{"compound": "beta-molybdenum disilicide", "space_group": "No. 180", "system": "(0001) slab, 6.6 Å film", "method": "PET-MAD-S 1.6 (machine-learned potential)", "surface energy [J/m2]": 2.02}
{"compound": "InAlPSb", "space_group": "No. 160", "system": "(11-20) slab, 6.4 Å film", "method": "PET-MAD-S 1.6 (machine-learned potential)", "surface energy [J/m2]": 0.67}
{"compound": "γ-nickel", "system": "(110) slab, 4.9 Å film", "method": "MACE-MPA-0 (machine-learned potential)", "surface energy [J/m2]": 2.68, "lab value": "Ni (Fm-3m): mean surface energy = 2.28 J/m² (solid-vapor surface)"}
{"compound": "MnFe2Co intermetallic", "space_group": "No. 99", "system": "(110) slab, 3.9 Å film", "method": "DFT (PBEsol)", "surface energy [J/m2]": 2.94}
{"compound": "Mn3Ni6InGa2 intermetallic", "space_group": "No. 164", "system": "(10-10) slab, 7.2 Å film", "method": "DFT (PBE)", "surface energy [J/m2]": 1.64}
{"compound": "CuPt-ordered InAlP2", "space_group": "R3m", "system": "(11-20) surface, 4.0 Å film", "method": "DFT (PBE)", "remark": "doubtful: it includes the strain energy of another functional's geometry", "surface energy [J/m2]": 0.57}
{"compound": "KO3Br", "space_group": "No. 160", "system": "(11-20) slab, 11.8 Å film", "method": "DFT (PBEsol)", "surface energy [J/m2]": 0.16}
{"compound": "hcp Ir", "space_group": "P63/mmc", "system": "(0001) surface, 15.6 Å film", "method": "CHGNet 0.3.0 (machine-learned potential)", "surface energy [J/m2]": 1.70}
{"compound": "NiAs-type nickel(II) telluride", "system": "(11-20) slab, 7.9 Å film", "method": "DFT (PBEsol)", "surface energy [J/m2]": 0.64}
{"compound": "PtCuAl4", "space_group": "I422", "system": "(100) surface, 6.1 Å film", "method": "DFT (PBE)", "remark": "doubtful: it includes the strain energy of another functional's geometry", "surface energy [J/m2]": 1.34}
{"compound": "barium carbonate", "space_group": "No. 62", "system": "(001) slab, 8.9 Å film", "method": "DFT-LDA", "surface energy [J/m2]": 0.65}
{"compound": "wurtzite boron nitride", "system": "(10-10) slab, 8.8 Å film", "method": "DFT (PBE)", "remark": "doubtful: it includes the strain energy of another functional's geometry", "surface energy [J/m2]": 1.96}
{"compound": "YAlInN3 (yttrium aluminum indium nitride)", "space_group": "No. 156", "system": "(11-20) slab, 4.8 Å film", "method": "DFT (PBE)", "remark": "doubtful: it includes the strain energy of another functional's geometry", "surface energy [J/m2]": 1.95}
{"compound": "B2 ScRu", "system": "(110) slab, 13.6 Å film", "method": "DFT-LDA", "remark": "doubtful: it includes the strain energy of another functional's geometry", "surface energy [J/m2]": 2.21}
{"compound": "ScInGaN3", "space_group": "P21/m", "system": "(100) surface, 16.7 Å film", "method": "PET-OMAD-S (machine-learned potential)", "surface energy [J/m2]": 2.53}
{"compound": "Sc2GaN3 (scandium gallium nitride)", "space_group": "No. 164", "system": "(10-10) slab, 8.2 Å film", "method": "DFT (PBE)", "surface energy [J/m2]": 2.55}